Computed values

Task: estimate the PBEsol result for the band of the Si-O stretch of O bonded to Hf and Si (the lower in wavenumber of 2 such; one mode per cell) at the reacting site after the step O-H* + O-Hf(OH)3* → (O)2Hf(OH)2* + H2O (earlier: HfCl4 binds at O-H and loses Cl as HCl, then H2O replaces the grafted group's Cl with OH, releasing HCl (three times)) on amorphous SiO₂ surface with 4.1 OH groups per nm² (cell covering 1.5 square nanometres) (remark: one small patch, and a learned potential made the glass; the product may have lower forms).
Answer: ⟨d⟩ of the stretching bonds 1.613 Å

Task: estimate the PBEsol result for the band of the C-O stretch of CO bonded to Ru (the higher in wavenumber of 2 such; one mode per cell) at the reacting site after the step Ru(chd)(CO)3 → Ru(chd)(CO)2* + CO (chd = 1,3-cyclohexadiene) on β-phase Si₃N₄ (0001) surface with areal densities of 6.0 NH₂/nm² and 6.0 NH/nm² (cell covering 1.5 square nanometres) (remark: the product may have lower forms).
Answer: ⟨d⟩ of the stretching bonds 1.169 Å